First-principles data

amorphous SiO2 surface with an OH density of 4.1 nm⁻², reaction O-[C3H9Si]* + AlMe3 → O-AlMe2* + [C3H9Si]Me (AlMe3 = trimethylaluminium) at a full inhibitor layer of (dimethylamino)trimethylsilane (bound by SiMe3(NMe2) + H* → SiC3H9* + C2H7N; 2.8 per nm²), less one molecule per cell,, slab cell with a surface area of 1.45 nm²; ωB97M-V//r2SCAN+rVV10 (remark: not checked against measurements; one patch of a glass that a learned potential made; the slab has a lower form); apparent barrier (transition state vs. separated reactants): 1.07 eV; ETS − EIS, with the adsorbed state as initial state (IS): 2.04 eV; reaction energy before product desorption, relative to the separated reactants: -1.29 eV; ΔE_rxn (separated reactants → separated products): -0.83 eV
CCCHCO adsorbed on the (111) facet of CoSi2 with Si as the terminating layer; rev-vdW-DF2; Bader net charge Q_ads: -1.79 e; work function shift on adsorption at 1 adsorbate per 1.12 nm²: -0.18 eV; top harmonic vibrational frequency of the adsorbed species: 3044 cm⁻¹
Σ3 asymmetric tilt GB in fcc Ag, (55-1) plane of one grain facing (117) of the other, tilt axis [1-10]; RPBE (remark: the same calculation in r2SCAN missed its lab check; a lower structure may exist); grain-boundary energy, γGB: 0.255 J/m2
atomic H adsorbed on Mo(110) precovered with 6.2 O per nm², 1.12 nm² cell; rev-vdW-DF2; minimum adsorbate–surface H–Mo distance: 1.90 Å
amorphous TiO2 surface with an OH density of 4.1 nm⁻², H2O adsorbed on a full inhibitor layer of (dimethylamino)trimethylsilane (bound by SiMe3(NMe2) + H* → SiC3H9* + C2H7N; 3.4 per nm²), slab cell with a surface area of 1.46 nm²; transition-state theory on optB88-vdW//r2SCAN+rVV10 (remark: r2SCAN+rVV10 missed its lab check on layers' densities and losses; one patch of a glass that a learned potential made); Arrhenius desorption activation energy of the intact molecule at 250 °C: 0.34 eV; common logarithm of k_des in s⁻¹ for the molecularly adsorbed species leaving intact at 150 °C: 11.0; common logarithm of k_des in s⁻¹ for the molecularly adsorbed species leaving intact at 250 °C: 11.8; common logarithm of k_des in s⁻¹ for the molecularly adsorbed species leaving intact at 350 °C: 12.3; common logarithm of k_des in s⁻¹ for the molecularly adsorbed species leaving intact at 450 °C: 12.7
HfZrO4 (Pc), Fe on Hf's site, polar orthorhombic phase, Hf and Zr in alternate (001) planes, charge 0, spin 3, about C1 symmetry, nucleus: O with 1 Hf at 2.04 Å, 1 Fe at 2.07 Å and 1 Zr at 2.15 Å, 2.07 Å from the atom with the most spin; HSE (remark: a lower, rearranged state exists); principal component of A(¹⁷O) with the smallest absolute value: -6.23 MHz; principal component of A(¹⁷O) with the second-largest magnitude: -10.9 MHz; ¹⁷O principal hyperfine coupling constant (largest in magnitude): -15.6 MHz; A_iso^core(¹⁷O): 3.79 MHz
VSi2 (P6_222, #180), P on the Si site; RPBE + defect scattering theory (remark: not checked against measurements; only the initial slope, as a whole at.% may add far less); Δρ0,avg/c in the dilute limit: 6.20 μΩ cm per at.%
Al(CH3O)I2 adsorbed on the (110) facet of Al3Ta with Al as the terminating layer; detailed balance with unit sticking on r2SCAN+rVV10//rev-vdW-DF2 (remark: the same calculation in rev-vdW-DF2 missed its lab check on binding energies); log10 k_des (s⁻¹) at 200 °C: -15.4; log10 k_des (s⁻¹) at 300 °C: -9.6; log10 k_des (s⁻¹) at 400 °C: -5.5
AlN(0001) with 3/4 ML NH2 and 1/4 ML NH3 on the top-layer Al atoms, reaction N-H* + Ru(EtCp)2 → N-Ru(EtCp)* + EtCpH (Ru(EtCp)2 = bis(ethylcyclopentadienyl)ruthenium), in-plane cell area 1.00 nm², pressure of the gas 10 Pa; transition-state theory on r2SCAN+rVV10 (remark: this method missed its lab check on sticking probabilities; a lower path may exist; crowded by its periodic images; the polar slab has an unscreened field); log10 of the net rate per site in s⁻¹ at 150 °C, for this reaction in the absence of competing ones: -32.4; log10 of the net rate per site in s⁻¹ at 250 °C, for this reaction in the absence of competing ones: -26.3; log10 of the net rate per site in s⁻¹ at 350 °C, for this reaction in the absence of competing ones: -22.2; log10 of the net rate per site in s⁻¹ at 450 °C, for this reaction in the absence of competing ones: -19.1
the gas-phase reaction Hf(NHtBu)(NMe2)3 → Hf(NH2)(NMe2)3 + Me2C=CH2; r2SCAN-D4//PBE0-D3(BJ) (remark: not checked against measurements); ΔH(298 K) of reaction: 67.7 kJ/mol
monoclinic P21/c Hf0.5Zr0.5O2 with 9.38% cation-site Pb doping and 4.69% of O sites vacant for charge compensation, relaxed lattice parameters and positions (zero stress), one Zr15Hf14Pb3O61 SQS, no configurational averaging; r2SCAN+rVV10; Pb effective coordination number: 5.2; mean Pb bond length: 2.417 Å; Hf effective coordination number: 6.3; mean Hf bond length: 2.112 Å; Zr effective coordination number: 6.4; mean Zr bond length: 2.134 Å
otherwise Br-saturated Si(001)(2×1), reaction B2H6(g) → BH3* + BH3(g) (dissociative adsorption) at the two atoms of one dimer (bare Si and bare Si), lateral cell area of 2.36 nm²; r2SCAN+rVV10 (remark: the saddle covers only part of the step); R(B-Si) in the transition-state geometry, new bond: 2.35 Å; d(B–B) at the TS (bond cleaved): 1.80 Å; TS bond length of the shorter of the two B–H bonds that are cleaved: 1.34 Å; R(B-H) in the transition-state geometry, longer of the two bonds broken: 1.55 Å; lower bound on the imaginary frequency of the transition state: 245 cm⁻¹
As dangling bond (backed by one Al, one Ga and one In) with O in place of the As near the interface of Al2O3 on As-terminated In0.5Ga0.5As(001), 0.8 Å deep in In0.5Ga0.5As, measured from interface 2, its As-terminated (001) bottom face adjoining Al2O3; TASK (remark: one site in one model; shallow levels aren't counted); lowest-energy charge state with the Fermi level at the In0.5Ga0.5As valence band edge: 0.00 e; stable charge state for the Fermi level at the In0.5Ga0.5As conduction band minimum: -2 e
a-HfO2 on a-In3GaZn2O8, N on O's site with added H (charge +3; spin moment 1 μB; 1.8 Å into the amorphous In3GaZn2O8 from the interface; nearest its centre are Zn at 1.1 Å, O at 1.5 Å and H at 1.9 Å) in a stack; PBEsol on HSE06 geometries (remark: atoms' shifts narrowly missed their lab check; one small model of the interface; includes a wider rearrangement of the stack; atoms move off their sites; a lower structure may be missing); defect-induced initial-state Zn 2p core-level shift for one atom 1.1 Å from the defect center: 0.85 eV; defect-induced initial-state O 1s core-level shift for one atom 1.5 Å from the defect center: 0.97 eV; defect-induced initial-state O 1s core-level shift for one atom 2.5 Å from the defect center: 0.49 eV; defect-induced initial-state In 3d core-level shift for one atom 2.6 Å from the defect center: 0.64 eV; defect-induced initial-state O 1s core-level shift for one atom 2.6 Å from the defect center: 1.48 eV; defect-induced ΔEB(O 1s) (initial state, one atom 3.0 Å from the defect center, 3rd highest of 3 distinct values there): 0.46 eV
ZnInGaO4 (R3m, #160), Ce on the Zn site; r²SCAN; Bader charge of the Ce atom in charge state +2: 2.35 e
freestanding (100)-oriented tetragonal HfO2 (P42/nmc) thin film with a thickness of 6 cation layers, hkl relative to a 3.6 Å × 3.6 Å × 5.2 Å cell, unpassivated; HSE06 on r2SCAN+rVV10 geometries (remark: not checked against measurements); relative energy of the parent bulk polymorph, referenced to bulk monoclinic P21/c: 154.7 meV per cation
non-crystalline In–Ga–Zn oxide with [In]:[Ga]:[Zn] = 5:1:6, O atom (bonded to 1 Ga and 3 Zn at 1.86 to 2.27 Å), non-defective cell, melt-quench realization 1; r2SCAN with semicore states (remark: such values missed their lab check; a learned potential made the glass); ¹⁷O NMR quadrupolar coupling parameter C_Q: 2.73 MHz
amorphous In-Ga-Zn oxide (In:Ga:Zn = 1:1:4), Ga atom (bonded to 5 O; to 4 O without the defect; 4.00 Å from the defect) at an O vacancy (charge +2; the missing O was bonded to 1 In and 3 Zn; nearest metals In at 1.6 Å, Zn at 2.5 Å, Zn at 2.5 Å, Zn at 2.7 Å and Ga at 3.0 Å); r²SCAN (remark: such values missed their lab check; a learned potential made the glass); C_Q (e²qQ/h) of ⁷¹Ga: 13.5 MHz; asymmetry ηQ of the quadrupole coupling tensor: 0.22
Cu (Fm-3m, #225), surface step with line direction [001] on the (110) plane, obtained from the unreconstructed stepped (650) surface with single-layer steps and 13.9 Å terraces; GGA-PBEsol (remark: rough, as it depends on the slab's thickness; such dipoles came out smaller than the few measured ones); step-edge dipole p_step per unit cell along the step (positive if the work function drops): 0.002 D
AlN (wurtzite), Zn content 16.7% and Zr content 16.7% of cation sites, film orientation (0001), -3% biaxial strain, Al32Zn8Zr8N48 simulation cell, one quasi-random structure; r2SCAN+rVV10; N effective coordination number: 3.8; mean N bond length: 1.914 Å
CH3CHCH adsorbed on the Al/Co-terminated CoAl(110) surface; r2SCAN+rVV10//rev-vdW-DF2 (remark: the same calculation in rev-vdW-DF2 missed its lab check; the slab's lower magnetic state isn't used); formation energy (reference species: CH4(g), H2(g)): 2.10 eV
oxygen vacancy in amorphous In–Ga–Zn–O (In:Ga:Zn = 2:3:1), model 4 (174 atoms/cell); HSE06 + transition-state theory with r2SCAN prefactors (remark: a learned potential made the glass; not checked against measurements; corrected for the glass's own relaxation); log D (base 10, D in cm²/s) at 100 °C with EF pinned at the CBM and trapping in the 0 charge state: -17.1; log D (base 10, D in cm²/s) at 200 °C with EF pinned at the CBM and trapping in the 0 charge state: -13.7; log D (base 10, D in cm²/s) at 300 °C with EF pinned at the CBM and trapping in the 0 charge state: -11.4; log D (base 10, D in cm²/s) at 400 °C with EF pinned at the CBM and trapping in the 0 charge state: -9.8
RuAl(001)/BaTiO3(001)/RuAl(001) capacitor (P4mm film, Ru-terminated electrodes) under short-circuit boundary conditions, 16 cation planes thick, ending in TiO2 below and BaO above, CsCl-type RuAl strained to fit the film, abrupt single-domain model, polarized away from the top interface, planes counted from the interface that the polarization points away from; r2SCAN+rVV10 (remark: not checked against measurements; the electrode is strained by up to 5.9%); out-of-plane polar cation–anion displacement in cation layer 7: 0.12 Å; out-of-plane polar cation–anion displacement in cation layer 8: 0.14 Å; out-of-plane polar cation–anion displacement in cation layer 9: 0.12 Å; out-of-plane polar cation–anion displacement in cation layer 10: 0.13 Å; out-of-plane polar cation–anion displacement in cation layer 11: 0.12 Å; out-of-plane polar cation–anion displacement in cation layer 12: 0.13 Å
a shorted capacitor of wurtzite Ga0.67Sc0.33N (0001) between Mo-ended MoN(0001) electrodes, 8 cation planes thick, ordered alloy with zigzag chains of the rarer cation, NiAs-type MoN strained to fit the film, single domain, planes counted from the interface that the polarization points away from; r2SCAN+rVV10 (remark: not checked against measurements; an interface reacted); out-of-plane polar cation–anion displacement in cation layer 7: 0.63 Å; out-of-plane polar cation–anion displacement in cation layer 8: -1.41 Å